DFT results

- amorphous SiO2 with 4.1 OH per nm², reaction O-[C5H13O2Si]* + MoF6 → O-MoF5* + [C5H13O2Si]F at a full inhibitor layer of trimethoxy(propyl)silane (bound by Si(nPr)(OMe)3 + H* → SiC5H13O2* + CH4O; 2.8 per nm²), 1.45 nm² cell, gas at 10 Pa: transition-state theory on HSE06-D3(BJ)//r2SCAN+rVV10 (remark: not checked against measurements; an unconfirmed saddle; one patch of a glass that a learned potential made; the slab has a lower form; with estimated vibrations) log10 of the net rate per site in s⁻¹, ignoring competing reactions (250 °C) -13.7, log10 of the net rate per site in s⁻¹, ignoring competing reactions (400 °C) -10.4, log10 of the net rate per site in s⁻¹, ignoring competing reactions (550 °C) -8.3
- amorphous Ta2O5 with 4.7 OH per nm², reaction O-H* + Hf(MeCp)2Me2 → O-Hf(MeCp)2Me* + CH4 (Hf(MeCp)2Me2 = dimethylbis(methylcyclopentadienyl)hafnium), 1.27 nm² cell, gas at 10 Pa: transition-state theory on HSE06-D3(BJ)//r2SCAN+rVV10 (remark: r2SCAN+rVV10 missed its lab check on sticking probabilities; one patch of a glass that a learned potential made; the saddle covers only part of the step; the slab has a lower form) log10 of the net rate per site in s⁻¹, ignoring competing reactions (150 °C) 4.1, log10 of the net rate per site in s⁻¹, ignoring competing reactions (250 °C) 4.1, log10 of the net rate per site in s⁻¹, ignoring competing reactions (350 °C) 4.0, log10 of the net rate per site in s⁻¹, ignoring competing reactions (450 °C) 4.0
- amorphous HfO2 with 6.7 OH per nm², reaction [C6H6N]* + MoO2Cl2 → Cl* + [C6H6N]MoO2Cl at a full inhibitor layer of aniline (bound by aniline + OH* → C6H6N* + H2O; 4.2 per nm²), 1.19 nm² cell, gas at 10 Pa: transition-state theory on rev-vdW-DF2//r2SCAN+rVV10 (remark: not checked against measurements; an unconfirmed saddle; in the adsorbed product the ligand only bridges to the surface; one patch of a glass that a learned potential made; with estimated vibrations) log10 of the net rate per site in s⁻¹, ignoring competing reactions (250 °C) -7.2, log10 of the net rate per site in s⁻¹, ignoring competing reactions (400 °C) -6.0, log10 of the net rate per site in s⁻¹, ignoring competing reactions (550 °C) -5.2
- bare molybdenum(110), reaction Hf(NMe2)4 → C8H23HfN4* + H* (by C-H scission; Hf(NMe2)4 = tetrakis(dimethylamido)hafnium) at a full inhibitor layer of (dimethylamino)trimethylsilane (bound by SiMe3(NMe2) → SiC5H14N* + ½ H2; 2.0 per nm²), 1.54 nm² cell, gas at 10 Pa: transition-state theory on r2SCAN+rVV10 (remark: not checked against measurements; an unconfirmed saddle; assumes that the H is carried off; the inhibitors move aside, over an unknown barrier; with estimated vibrations) log10 of the net rate per site in s⁻¹, ignoring competing reactions (150 °C) -9.8, log10 of the net rate per site in s⁻¹, ignoring competing reactions (250 °C) -9.1, log10 of the net rate per site in s⁻¹, ignoring competing reactions (350 °C) -8.6